Q: What does r2SCAN + harmonic transition-state theory give for a Si dangling bond (backed by two Si and one Ge, a centre of the Pb family) near the interface of SiO2 on Si0.5Ge0.5(001) strained to Si (0.9 Å into the Si0.5Ge0.5 from interface 1, total charge 0, reaction: Si-H → bare Si + H on a nearby anion) (remark: one path at one site in one model; only H's modes are counted; no tunnelling; the same calculation in HSE06 missed its lab check)?
A: The kf,H/kf,D at 125 °C is 2.1 and the kf,H/kf,D at 400 °C is 1.7.

Task: estimate the r2SCAN + harmonic transition-state theory result for a Si3≡Si• dangling bond near the HfSiO4/Si(001) interface (0.6 Å into the Si from interface 1, the upper (001) face of Si against HfSiO4, total charge +1, reaction: Si-H + H on an anion → bare Si + H2) (remark: one path at one site in one model; the H2 is bound to the site; the reactants have a lower arrangement; only H's modes are counted, with one too many at the saddle; no tunnelling; the same calculation in HSE06 missed its lab check).
Answer: kf,H/kf,D at 125 °C 2.1 and kf,H/kf,D at 400 °C 1.4

Task: estimate the r2SCAN + harmonic transition-state theory result for threefold-coordinated Si atom bonded to two Si and one O, close to the SiO2/Si(001) interface (1.2 Å into the Si from interface 1, total charge 0, reaction: Si-F + H2O → Si-OH + HF) (remark: one path at one site in one model; only H's modes are counted; no tunnelling; not checked against measurements).
Answer: kf,H/kf,D at 125 °C 3.7, kf,H/kf,D at 400 °C 2.4, H/D KIE for the reverse step at 125 °C 2.7 and H/D KIE for the reverse step at 400 °C 2.0